First-principles data

GGA-PBEsol run on BeZn3Se4 (Pm), +1.6% biaxial strain in the (010) plane finished: V/N = 21.3 Å³/atom
GGA-PBEsol run on VFe2Ga (Fm-3m) (remark: without LO-TO splitting) finished: top zone-centre optical mode = 305 cm⁻¹
r²SCAN run on hexagonal InGaO3 (P63/mmc), -0.8% biaxial strain in the (11-20) plane finished: E_strain = 1.282 meV/atom, avg. in-plane stress (+ = tension) = -2.298 GPa
GGA-PBEsol run on Mn2GeSe4 (I-42m) finished: v_t (polycrystal) = 1.672 km s⁻¹, Debye temperature (elastic) = 192.9 K
HSE06+D3 run on HfSnS4 (P3m1), +3% uniaxial strain along [1-100] (remark: without LO-TO splitting) finished: top zone-centre optical mode = 361 cm⁻¹
GGA-PBEsol run on zircon-type BNbO4 finished: lowest zone-center optical phonon frequency (negative if imaginary) = 140.5 cm⁻¹, average lattice thermal conductivity at 300 K = 40.14 W/mK, κ_lat ⊥ c at 300 K = 36.11 W/mK, κ_ph ∥ c at 300 K = 48.19 W/mK, isotopically pure lattice thermal conductivity κ_pure at 300 K, averaged over x, y and z = 40.32 W/mK
r²SCAN run on Zr2TaRu6Al3 (Cmmm), on the lattice of Zr2TaRu6In3 finished: mean nearest-neighbour (NN) spacing = 2.738 angstrom, Al-site bond distance averaged over the first neighbor shell = 2.905 angstrom
PET-MAD-S 1.6 (machine-learned potential) run on IrIn6 (P4/mmm) finished: lowest zone-center optical phonon frequency (negative if imaginary) = 26.23 cm⁻¹
SCAN run on NbRuNiCu (Pmmm) finished: V/N = 13.1 Å³/atom
AM05 run on BaLa3Zn2 (P4mm) finished: V/N = 31.4 Å³/atom
vdW-DF3-opt1 run on ordered Si0.5Ge0.125Sn0.375 (Pmm2) finished: DOS near E_F (about ±0.2 eV) = 0.037 states/eV per atom
r²SCAN run on Sr4TeS3 (Pm-3m) finished: V/N = 30.4 Å³/atom
r²SCAN run on BeZn5Te6 (P3m1) finished: crystal density = 5.520 g/cm3, mean nearest-neighbour (NN) spacing = 2.598 angstrom, a = 4.268 angstrom, c-axis lattice parameter = 21.01 angstrom, average Be-site bond length (4 nearest neighbors) = 2.545 angstrom
r²SCAN run on MgZn2Se3 (P31m) finished: hole effective mass (harmonic mean over directions) = 0.385 mₑ
N12-SX run on PbMgSSe (C2/m) finished: calculated lowest direct band-gap energy E_dir = 1.684 eV
HSE06+D3(BJ) run on LuSc3C2F4 (Cm) finished: calculated E_g = 1.79 eV